Calculations on P on Al's site in Ga7AlAs8 (space group F-43m) (an ordered alloy) with DD-RSH-CAM yield an emission bandwidth at room temperature for electron capture by a center of charge +2 of 0.23 eV. Calculations on a Ni-on-Zn substitution in ordered Mg₀.₅Zn₀.₅Se (space group P-4m2, No. 115) (ordered alloy) with HSE06 hybrid DFT (remark: this method missed its lab check on levels) yield an emission linewidth at room temperature for hole capture by the -1 charge state of 0.28 eV. Calculations on Ce on Ga's site in alpha-Ga2O3 (space group R-3c) with DD-RSH-CAM (remark: not checked against measurements) yield an emission linewidth at room temperature for hole capture by the 0 charge state of 0.74 eV. With HSE06 hybrid DFT, we obtain for Br on N's site in GaAl7N8 (space group Cm) (an ordered alloy, on the 4b site with 3 Al + 1 Ga neighbours at a mean 1.90 Å) an emission linewidth at room temperature for hole capture by the +1 charge state of 0.73 eV. With HSE06 hybrid DFT, we obtain for a C-on-Se substitution in ordered Mg₀.₁₂₅Zn₀.₈₇₅Se (space group F-43m, No. 216) (ordered-alloy host, Wyckoff position 16e, coordinated by 3 Zn and 1 Mg (mean bond length 2.47 Å)) an emission linewidth at room temperature for hole capture by the -2 charge state of 0.40 eV. Calculations on a Ni interstitial defect in Al₇BN₈ (space group Cm, No. 8) (ordered alloy) with HSE06 hybrid DFT (remark: a lower state may be missing; this method missed its lab check on levels) yield an emission bandwidth at room temperature for electron capture by a center of charge +1 of 0.68 eV. Calculations on a Ni interstitial defect in ordered Mg₀.₅Zn₀.₅O (space group Pmc2₁, No. 26) (ordered alloy) with DD-RSH-CAM (remark: a lower state may be missing; this method missed its lab check on levels) yield an emission linewidth at room temperature for hole capture by the +1 charge state of 0.82 eV. With DD-RSH-CAM, we obtain for a Pd interstitial defect in hexagonal CdSe (remark: a lower state may be missing; this method missed its lab check on levels) an emission bandwidth at room temperature for electron capture by a center of charge +1 of 0.32 eV. With HSE06 hybrid DFT, we obtain for a Ni-on-Y substitution in YAG (Al₅Y₃O₁₂) (space group Ia-3d, No. 230) (remark: this method missed its lab check on levels) an emission bandwidth at room temperature for electron capture by a center of charge 0 of 0.68 eV. Calculations on Rh on Al's site in InAl3As4 (space group P-43m) (an ordered alloy) with DD-RSH-CAM yield an emission bandwidth at room temperature for electron capture by a center of charge +1 of 0.21 eV. With HSE06 hybrid DFT, we obtain for interstitial B in InAlP2 (space group P-4m2) (remark: a lower state may be missing; a charge may not be stable; this method missed its lab check on levels) an emission linewidth at room temperature for hole capture by the 0 charge state of 0.34 eV. With HSE06 hybrid DFT, we obtain for a Mn interstitial defect in rhombohedral AlF₃ (remark: a lower state may be missing; this method missed its lab check on levels) an emission linewidth at room temperature for hole capture by the +1 charge state of 0.80 eV. Calculations on a Sr-on-Li substitution in ferroelectric NbLiO₃ with HSE06 hybrid DFT (remark: this method missed its lab check on levels) yield an emission linewidth at room temperature for hole capture by the 0 charge state of 0.43 eV. With DD-RSH-CAM, we obtain for a Br-on-O substitution in tetragonal TiBaO₃ (at the 1b Wyckoff position with 2 Ti nearest neighbours, average distance 2.05 Å) (remark: the perfect host is probably unstable at 0 K; this method missed its lab check on levels) an emission linewidth at room temperature for hole capture by the 0 charge state of 0.67 eV. Calculations on Pd on In's site in InAl7N8 (space group Cm) (an ordered alloy) with DD-RSH-CAM yield an emission linewidth at room temperature for hole capture by the -1 charge state of 0.51 eV. With HSE06 hybrid DFT, we obtain for interstitial Ti in HfSiO4 (space group I41/amd) (remark: a lower state may be missing; this method missed its lab check on levels) an emission bandwidth at room temperature for electron capture by a center of charge +3 of 0.71 eV. With HSE06 hybrid DFT, we obtain for a Mn-on-Ge substitution in alpha-quartz GeO₂ (space group P3₁21, No. 152) (remark: this method missed its lab check on levels) an emission linewidth at room temperature for hole capture by the -1 charge state of 0.77 eV. With HSE06 hybrid DFT, we obtain for a vanadium-on-Al substitution in ordered Ga₀.₅Al₀.₅Sb (space group P-4m2, No. 115) (ordered alloy) (remark: this method missed its lab check on levels) an emission linewidth at room temperature for hole capture by the -1 charge state of 0.21 eV. Calculations on a Cr-on-Mg substitution in ordered Mg₀.₂₅Zn₀.₇₅Se (space group P-43m, No. 215) (ordered alloy) with HSE06 hybrid DFT (remark: this method missed its lab check on levels) yield an emission bandwidth at room temperature for electron capture by a center of charge +1 of 0.35 eV.